{"formula": "unmodified copper (100)", "case": "ordered monolayer of the carboxylic acid C3H6O2 (R-COOH → RCOO* + ½ H2, R = ethyl), molecules packed at 3.94 per nm², 1 to a cell", "xc": "BEEF-vdW on rev-vdW-DF2 geometries", "remark": "this kind of calculation missed its lab check; such changes were mostly too negative", "work function shift relative to the uncoated surface [eV]": -0.89}
{"formula": "low-density non-crystalline InGaZnO4 (mass density 5.53 g/cm³)", "case": "O atom (bonded to 3 In; 2.90 Å from the defect) at interstitial H (charge -1; as H on metal; nearest metals In at 1.9 Å, In at 2.3 Å, Ga at 3.2 Å, In at 3.2 Å and In at 3.3 Å)", "xc": "LAK on r2SCAN geometries", "remark": "such values missed their lab check; a learned potential made the glass; usually not the lowest form at this charge", "C_Q(¹⁷O) [MHz]": 4.87}
{"formula": "Ir", "sg": "Fm-3m", "case": "(111) ISF", "xc": "PBEsol on r2SCAN geometries", "fault energy per unit area [mJ/m²]": 387}
{"formula": "the reaction HF* → F* + H* on Ni/Si-terminated NiSi(010) (axes b < a < c)", "xc": "optB88-vdW//rev-vdW-DF2", "remark": "not checked against measurements", "ΔE of reaction with adsorbates at infinite separation [eV]": -1.87}
{"formula": "non-crystalline In–Ga–Zn oxide with [In]:[Ga]:[Zn] = 4:2:3", "case": "Zn atom (bonded to 4 O; 2.45 Å from the defect) at interstitial H (charge -1; as H on metal; nearest metals Zn at 1.7 Å, In at 2.0 Å, Zn at 2.4 Å, Ga at 3.2 Å and In at 3.2 Å)", "xc": "HSE06 on r2SCAN geometries", "remark": "such values missed their lab check; a learned potential made the glass; usually not the lowest form at this charge", "electric quadrupole interaction constant C_Q(⁶⁷Zn) [MHz]": 25.2}
{"formula": "Ta", "sg": "Im-3m", "case": "W solute", "xc": "r²SCAN", "remark": "this method missed its lab check on differences between solutes", "equilibrium activation energy for diffusion by the vacancy mechanism, relative to its most stable site [eV]": 4.59}
{"formula": "wurtzite GaN", "sg": "P6_3mc", "case": "pair made of a Ga-site vacancy and H in an interstitial position (V_{Ga}–H_{i}), minimum-energy configuration at every charge state", "xc": "DD-r2SCAN", "remark": "not checked against measurements", "relaxation volume in charge state -2 with the Fermi level at the valence band maximum [Å^3]": 2.3, "relaxation volume for q = -2, E_F at the CBM [Å^3]": -9.8, "sensitivity of the defect formation energy to biaxial tensile strain in the (001) plane, charge state -2, electron chemical potential at the VBM [meV/%]": 12, "strain derivative of the defect formation energy for uniaxial stress along [100] (tensile strain positive), charge state -2, E_F at the VBM, minimum over defect orientations [meV/%]": -8, "max. dE_f/dε over orientations (uniaxial stress ∥ [100], tensile ε > 0, q = -2, E_F = E_VBM) [meV/%]": 10}
{"formula": "GaAl7N8 (gallium aluminum nitride)", "sg": "Cm", "case": "Zr dopant on an Al site (Zr_{Al}), ordered compound, not a random alloy, Wyckoff site 4b, 4 × N at d_avg = 1.89 Å", "xc": "DD-RSH-CAM", "remark": "a lower state may be missing; a further charge may be stable; this method missed its lab check", "most positive stable charge state [e]": 1}
{"formula": "180° domain wall parallel to (11-20) in LiI (wurtzite, P6_3mc)", "case": "inversion domain boundary running along the armchair direction", "xc": "HSE06 on r2SCAN+rVV10 geometries", "remark": "not checked against measurements; small changes of the gap are unreliable", "calculated electronic band gap (of a single domain, on the supercell's k-mesh) [eV]": 5.4, "calculated electronic band gap (with the walls, on the supercell's k-mesh) [eV]": 5.4, "upward shift of the valence band top from its single-domain position [eV]": 0.04, "conduction band offset relative to a single domain [eV]": 0.01}
{"formula": "gas-phase dissociation TaMe5⁺ (rearranged) → TaMe4 + CH3⁺", "xc": "ωB97M-V//ωB97X-D3(BJ)", "remark": "not checked against measurements; a structure keeps a stray imaginary mode", "dissociation energy at 0 K [eV]": 4.45}
{"formula": "bare W(110) slab", "case": "reaction ZrCp(NMe2)3 → C11H22N3Zr* + H* (by C-H scission; ZrCp(NMe2)3 = (cyclopentadienyl)tris(dimethylamido)zirconium) at a full inhibitor layer of aniline (bound by aniline → C6H6N* + ½ H2; 2.0 per nm²), less one molecule per cell,, lateral cell area 1.48 nm², under 10 Pa of gas", "xc": "transition-state theory on rev-vdW-DF2//r2SCAN+rVV10", "remark": "not checked against measurements; with estimated vibrations", "Arrhenius activation energy of the reaction from the adsorbed state at 250 °C [eV]": 0.26, "log10 of the rate constant from the adsorbed state in s⁻¹ at 250 °C": 10.6, "common logarithm of the rate coefficient for the reverse process (per second) at 250 °C": 1.8, "log10 γ (γ = reaction probability per collision) at 250 °C": -0.9}
{"formula": "Mo3Si (molybdenum silicide)", "sg": "Pm-3n", "case": "O in an interstitial position (O_{i})", "xc": "LAK + defect scattering theory", "remark": "not checked against measurements", "dilute-limit defect resistivity per at.% [μΩ cm per at.%]": 13.9}
{"formula": "gaseous SF4Cl", "case": "name: chlorotetrafluorosulfur", "xc": "r2SCAN-D4//ωB97X-D3(BJ)", "remark": "this method's mean absolute error is over its lab check's limit", "adiabatic electron affinity (AEA) [eV]": 4.19}
{"formula": "gaseous bis(tert-butyl)tellurium (Te(tBu)2)", "case": "Te atom (bonded to 2 C), single molecule in vacuum", "xc": "r2SCAN+rVV10", "r(Te-C) [Å]": 2.21}
{"formula": "EtSH adsorbed on Si(100)-(2×1), with one F on each dimer atom", "case": "molecular adsorption, coverage 0.85 nm⁻²", "xc": "r2SCAN+rVV10", "surface deformation energy [eV]": 0.10, "distortion energy of the adsorbate, E_dist,ads [eV]": 0.01, "ΔE_int of the deformed adsorbate and slab [eV]": -0.57, "nonlocal dispersion contribution to the adsorption energy [eV]": -0.23}
{"formula": "gas-phase dissociation Hf(OiPr)4 → Hf(OiPr)3 + OiPr", "xc": "ωB97M-V//ωB97X-D3(BJ)", "remark": "not checked against measurements", "BDE at 0 K [eV]": 5.22}
{"formula": "HfZrO4 (hafnium zirconium oxide)", "sg": "Pc", "case": "Ga dopant on a Hf site (Ga_{Hf}), polar orthorhombic phase, Hf and Zr in alternate (001) planes, charge 0, spin 1/2, about C1 symmetry, nucleus: O with 1 Hf at 2.03 Å, 1 Ga at 2.05 Å and 1 Zr at 2.15 Å, 2.55 Å from the atom with the most spin", "xc": "DD-PBE0 on HSE06 geometries", "remark": "a lower, rearranged state exists", "a_iso(¹⁷O) [MHz]": -12.7, "anisotropic ¹⁷O hyperfine coupling constant b (A∥ = a + 2b) [MHz]": -14.4, "¹⁷O quadrupolar coupling constant C_Q [MHz]": -2.05, "atomic spin population (Voronoi partitioning) [electrons]": 0.083}
{"formula": "α-cristobalite SiO2(101) with 4.9 single silanols per nm²", "case": "reaction O-MoCl4* + N2H4 → O-MoCl3(NHNH2)* + HCl (co-reactant's ligand exchange; following O-H* + MoCl5 → O-MoCl4* + HCl; the grafted Mo is bonded to one O of the surface), 1.63 nm² cell", "xc": "RPBE//r2SCAN+rVV10", "remark": "r2SCAN+rVV10 missed its lab check on barriers; a lower path may exist", "activation energy from the adsorbed state [eV]": 1.45, "apparent activation energy (TS relative to the separated reactants) [eV]": 0.68, "reverse barrier from the adsorbed products [eV]": 0.68}
{"formula": "gaseous Cu(NEt2)", "xc": "ωB97M-V//PBE0-D3(BJ)", "multiplicity (2S + 1) of the ground state": 1}
{"formula": "gas-phase reaction AlHF2 → AlF2 + H", "xc": "a collision-limit estimate on PBE0-D3(BJ) with Lindemann falloff", "remark": "not checked against measurements", "log k upper limit (base 10, k in s⁻¹) at 300 °C and 100 Pa N2": -18.3}
{"formula": "adsorbed Cl2 on clean Cu2O(111)", "case": "coverage 0.81 per nm², reacted: split into 2 × Cl (on Cu), 1 Cl-Cl bond opened", "xc": "rev-vdW-DF2//r2SCAN+rVV10", "remark": "not checked against measurements; the gap nearly closes, so it's sensitive to the cell and method; distant slab atoms move, so it may depend on the cell's size; the surface is metastable, as it has a lower form", "E_ads for reactive adsorption from the gas phase (negative if exothermic) [eV]": -3.94}
{"formula": "Si on C's site near the interface of SiO2 on 4H-SiC(11-20)", "case": "2.0 Å into the 4H-SiC from interface 2, at a site bonded to 4 Si", "xc": "TASK", "remark": "one site in one model; one charge is only metastable; the same calculation in HSE06 missed its lab check", "thermodynamic charge-state transition energy (0/-1) measured from the valence band top of 4H-SiC [eV]": 3.09}
{"formula": "Fe", "sg": "Im-3m", "case": "[111] tensile deformation with full transverse and shear relaxation", "xc": "RPBE", "remark": "not checked against measurements; functionals differ widely for this metal; in PBEsol an instability sets in before the peak", "ε_eng at peak tensile stress [%]": 27.5}
{"formula": "gaseous NiCpF", "case": "name: (cyclopentadienyl)fluoronickel", "xc": "ωB97M-V//ωB97X-D3(BJ)", "multiplicity of the most stable spin state": 3}